First-principles data

crystal & space group & case & theory & theoretical band-gap energy [eV] \\
\hline
HfTiSe4 & P21 & - & hybrid DFT (HSE06) & 0.77 \\
tetragonal Y$_{2}$NBi & P4/nmm & +2% biaxial strain in the (110) plane, other dimensions held & HSE12+SOC & 0.00 \\